First-principles data

HSE gives the O-site Cl dopant in low-density a-InGaZnO₄ (5.24 g/cc) (at an O site originally bonded to Zn at 2.02 Å, Zn at 2.04 Å, In at 2.22 Å, In at 2.23 Å) (remark: a learned potential made the glass; not checked against measurements; one site in one model) a reaction energy of filling the O vacancy (negative if favourable) (from ½Cl2, charge 0 when empty and +1 when filled, Fermi level at the conduction band minimum) of -2.65 eV and a reaction energy of filling the O vacancy (negative if favourable) (from ½Cl2, charge +2 when empty and +1 when filled, Fermi level at the conduction band minimum) of -2.85 eV.